crystal & case & method & remark & result \\
\hline
gaseous Mo(PF3)4 & name: tetrakis(trifluorophosphine)molybdenum & G0W0@ωB97X-D3(BJ)//ωB97X-D3(BJ) & not checked against measurements & binding energy of occupied level 19 (counted from the highest, with levels of like energy grouped) 39.7 eV \\
gaseous Ta(NtBu)(NMe2)3 & name: (tert-butylimido)tris(dimethylamido)tantalum & G0W0@ωB97X-D3(BJ)//ωB97X-D3(BJ) & not checked against measurements & binding energy of occupied level 19 (counted from the highest, with levels of like energy grouped) 22.0 eV; binding energy of occupied level 20 (counted from the highest, with levels of like energy grouped) 22.2 eV; binding energy of occupied level 21 (counted from the highest, with levels of like energy grouped) 22.6 eV; binding energy of occupied level 22 (counted from the highest, with levels of like energy grouped) 26.0 eV; binding energy of occupied level 23 (counted from the highest, with levels of like energy grouped) 26.9 eV \\
gaseous APTES & name: (3-aminopropyl)triethoxysilane & G0W0@ωB97X-D3(BJ)//ωB97X-D3(BJ) & - & binding energy of occupied level 19 (counted from the highest, with levels of like energy grouped) 16.5 eV; binding energy of occupied level 20 (counted from the highest, with levels of like energy grouped) 16.9 eV; binding energy of occupied level 21 (counted from the highest, with levels of like energy grouped) 17.8 eV; binding energy of occupied level 22 (counted from the highest, with levels of like energy grouped) 19.2 eV \\
gaseous RhCp(vtms)(CO) & name: carbonyl(cyclopentadienyl)(vinyltrimethylsilane)rhodium & G0W0@ωB97X-D3(BJ)//ωB97X-D3(BJ) & not checked against measurements & binding energy of occupied level 19 (counted from the highest, with levels of like energy grouped) 15.2 eV; binding energy of occupied level 20 (counted from the highest, with levels of like energy grouped) 15.4 eV; binding energy of occupied level 21 (counted from the highest, with levels of like energy grouped) 16.0 eV; binding energy of occupied level 22 (counted from the highest, with levels of like energy grouped) 17.7 eV; binding energy of occupied level 23 (counted from the highest, with levels of like energy grouped) 18.2 eV; binding energy of occupied level 24 (counted from the highest, with levels of like energy grouped) 18.4 eV \\
gaseous Mo(NtBu)F & name: (tert-butylimido)fluoromolybdenum & G0W0@ωB97X-D3(BJ)//ωB97X-D3(BJ) & not checked against measurements & binding energy of occupied level 19 (counted from the highest, with levels of like energy grouped) 27.0 eV; binding energy of occupied level 20 (counted from the highest, with levels of like energy grouped) 34.2 eV \\
gaseous NiCl2(py) & name: dichloro(pyridine)nickel & G0W0@ωB97X-D3(BJ)//ωB97X-D3(BJ) & not checked against measurements & binding energy of occupied level 19 (counted from the highest, with levels of like energy grouped) 13.3 eV; binding energy of occupied level 20 (counted from the highest, with levels of like energy grouped) 13.8 eV; binding energy of occupied level 21 (counted from the highest, with levels of like energy grouped) 13.8 eV; binding energy of occupied level 22 (counted from the highest, with levels of like energy grouped) 14.1 eV; binding energy of occupied level 23 (counted from the highest, with levels of like energy grouped) 14.6 eV; binding energy of occupied level 24 (counted from the highest, with levels of like energy grouped) 14.8 eV \\
gaseous V(OH)(OEt)3 & name: triethoxo(hydroxo)vanadium & G0W0@ωB97X-D3(BJ)//ωB97X-D3(BJ) & not checked against measurements & binding energy of occupied level 19 (counted from the highest, with levels of like energy grouped) 23.9 eV; binding energy of occupied level 20 (counted from the highest, with levels of like energy grouped) 30.0 eV \\
gaseous Pt(OH)(dmap) & name: (1-dimethylamino-2-propoxo)(hydroxo)platinum & G0W0@ωB97X-D3(BJ)//ωB97X-D3(BJ) & not checked against measurements & binding energy of occupied level 19 (counted from the highest, with levels of like energy grouped) 17.5 eV; binding energy of occupied level 20 (counted from the highest, with levels of like energy grouped) 19.3 eV; binding energy of occupied level 21 (counted from the highest, with levels of like energy grouped) 21.0 eV; binding energy of occupied level 22 (counted from the highest, with levels of like energy grouped) 23.1 eV; binding energy of occupied level 23 (counted from the highest, with levels of like energy grouped) 23.9 eV; binding energy of occupied level 24 (counted from the highest, with levels of like energy grouped) 24.5 eV \\